Calculated properties

At the rVV10 level, a 2D form of CaPb2O2Cl2 (space group C2/m) (2L) shows an electron affinity of 3.58 eV.

According to HSE12, a Ru-on-Rh substitution (RuRh) in YRh4Ge2 (space group P4_2/mnm) (1 out of 16) has a density of states within about 0.4 eV of the Fermi level of 0.362 states/eV per atom.

According to r²SCAN, a neutral native As interstitial (As_i) in SrRhAs (space group P6_3/mmc) (supercell size: 24 atoms) has a largest shift of a host atom of 0.983 Å.

At the HSE12s level, Al substituting for Cr in AlB2-type CrB2 (space group P6/mmm) (12.5% Al) shows a density of states within about 0.4 eV of the Fermi level of 0.158 states/eV per atom, a spin polarisation near the Fermi level of 9.36 %, a net spin moment of the cell of 16.45 μB and a largest spin moment on one atom of 2.605 μB.

At the TM level, the ordered SnS0.2Se0.8(100) surface (space group I4/mmm) (8.4 Å thick film) (remark: doubtful: it includes the strain energy of another functional's geometry) shows a surface energy of 0.27 J/m².

According to HSE06, a Te-on-Se substitution (TeSe) in Sc4As3Se (space group Cmmm) (1 out of 4) has a substitution energy of 1.22 eV.

According to LDA, a 2D form of In3GaSe2S2 (space group Pm) (1L nanosheet) (remark: doubtful) has an ionization potential of 6.36 eV.

At the PBEsol level, Sb substituting for Ru in B2 VRu (space group Pm-3m) (1 in 16) shows a substitution energy of 1.38 eV.

According to rev-vdW-DF2, Ta3WMo2 (space group P4/mmm) has a density of states within about 0.2 eV of the Fermi level of 0.698 states/eV per atom.

According to DD-RSH-CAM, K4Si2AsP3 (space group Cm) has a calculated band gap of 2.23 eV.

At the r2SCAN-L level, a neutral Ni vacancy in Mg2Ni3As (space group R-3m) (24-atom cell) shows a density of states within about 0.4 eV of the Fermi level of 0.503 states/eV per atom.

At the HLE17 level, Ge substituting for In (site 2 of 2) in monoclinic InVO4 (space group C2/m) (1 in 4) shows a calculated widest gap near the Fermi level of 1.054 eV and a calculated gap between filled and empty levels of 0.712 eV.